Simulation summary

Crystal, Symmetry, System, Theory, Remark, Result
amorphous Ga-Zn mixed oxide with a molar Ga-to-Zn ratio of 1:2, -, "O atom (neighbours Ga at 1.78 Å (which has 4 O), Zn at 1.91 Å (4 O), Zn at 1.94 Å (5 O); 3.29 Å from the defect) at an O vacancy holding one H (charge -1; as H on metal; the missing O was bonded to 2 Ga and 1 Zn; nearest metals Zn at 1.8 Å, Ga at 1.9 Å, Ga at 2.1 Å, Zn at 2.7 Å and Ga at 3.4 Å)", HSE06 ΔSCF on r²SCAN geometries, "not checked against measurements; a learned potential made the glass; metals trap two of the electrons, and in HSE06 such forms are almost never as stable as charge +1; without the cell's charged background, about 0.2 eV higher per unit of positive charge", "O 1s chemical shift in binding energy, referenced to the average of all O sites in the defect-free film -0.48 eV"
monoclinic ZrO2, P2_1/c, "pair made of C substituting for O and Ti substituting for Zr (CO–TiZr), charge -2, on the O site with 4 Zr at 2.15 to 2.27 Å, atom: O with 2 Zr at 2.01 to 2.09 Å and 1 Ti at 2.30 Å, 2.3 Å from the defect", HSE06 ΔSCF on r²SCAN geometries, such values missed their lab check, oxygen 1s core-electron binding energy minus its value at the same site in the defect-free lattice -0.91 eV; ΔE_B(O 1s) relative to the perfect-crystal O site average -1.16 eV
SiO2/4H-SiC(1-100) interface, -, O atom (bonded to 1 H at 1.00 Å and 1 Si at 1.61 Å with an angle of 112°; bonded to the added H; 2.0 Å into the amorphous SiO2 from the interface) at interstitial H (charge -1; 1.2 Å into the amorphous SiO2 from the interface) in a stack, HSE06 ΔSCF, "atoms' shifts narrowly missed their lab check; one small model of the interface; its carriers may lie in a trap of the stack's own; the H stays a proton, with its electrons on the stack's own atoms", ΔE_B(O 1s) referenced to the average line position inside the a-SiO2 layer without the defect -2.23 eV
hydroxylated (-111) face of monoclinic-phase HfO2 bearing 2.3 terminal and 2.3 bridging OH groups per square nanometer, -, "O atom (in C2CoNO3; bonded to N) of the adsorbed product of the step Co(CO)3(NO) → Co(CO)2(NO)* + CO, coverage 0.76 × 10¹⁴ cm⁻²", r²SCAN ΔSCF on r²SCAN+rVV10 geometries, "not checked against measurements; the product may have lower forms; less sure, as electrons probably drifted into a level that the hole pulls down", "O 1s XPS chemical shift referenced to the O atom bonded to N in the free Co(CO)3(NO) molecule -1.95 eV; electronic relaxation part of the oxygen 1s XPS shift, referenced to O attached to N in Co(CO)3(NO) vapour -1.23 eV"
amorphous-Al2O3/β-Ga2O3(-201) stack, -, O atom (bonded to 3 Al at 1.73 to 1.87 Å; 2.4 Å from the defect's centre; 2.0 Å into the amorphous Al2O3 from the interface) at an O vacancy (charge +2; 1.0 Å into the amorphous Al2O3 from the interface) in a stack, PBEsol ΔSCF on HSE06 geometries, atoms' shifts narrowly missed their lab check; one small model of the interface; the glass has partly ordered; includes this model's interface dipole, shift in O 1s binding energy relative to the average O 1s line in pristine β-Ga2O3 1.36 eV; initial-state part of the O 1s shift (relative to the mean line inside the β-Ga2O3 without the defect) 0.37 eV; final-state (screening) part of the O 1s shift (relative to the mean line inside the β-Ga2O3 without the defect) 0.99 eV
hexagonal La2O3, P-3m1, "Y on La's site next to Zr on La's site, charge -1, atom: O with 1 Zr at 2.16 Å, 1 Y at 2.21 Å and 2 La at 2.42 Å, 2.2 Å from the defect", PBEsol ΔSCF on r²SCAN geometries, such values missed their lab check, oxygen 1s core-electron binding energy minus its value at the same site in the defect-free lattice 0.00 eV; ΔE_B(O 1s) relative to the perfect-crystal O site average 0.13 eV
amorphous In-Zn mixed oxide with a molar In-to-Zn ratio of 2:1, -, "O atom (neighbours Zn at 1.95 Å (which has 5 O), In at 2.10 Å (6 O), In at 2.20 Å (5 O), In at 2.36 Å (6 O); 2.47 Å from the defect) at interstitial H (charge -1; as H on metal; nearest metals Zn at 2.0 Å, In at 2.0 Å, Zn at 2.0 Å, Zn at 2.3 Å and Zn at 3.1 Å)", HSE06 ΔSCF on r²SCAN geometries, "not checked against measurements; a learned potential made the glass; it may ionize in a larger cell; usually not the lowest form at this charge; without the cell's charged background, about 0.2 eV higher per unit of positive charge", "O 1s chemical shift in binding energy, referenced to the average of all O sites in the defect-free film -0.53 eV"
m-HfO2(001)/a-SiO2 heterostructure, -, O atom (bonded to 2 Si at 1.67 to 1.71 Å and 1 Hf at 2.79 Å; 5.0 Å from the defect's centre; 1.1 Å into the amorphous SiO2 from the interface) at an O vacancy (charge +2; 2.5 Å into the monoclinic HfO2 from the interface) in a stack, r²SCAN ΔSCF on HSE06 geometries, atoms' shifts narrowly missed their lab check; one small model of the interface; includes this model's interface dipole, O 1s core-level shift (CLS) referenced to the mean binding energy within the m-HfO2 in the absence of the defect 2.24 eV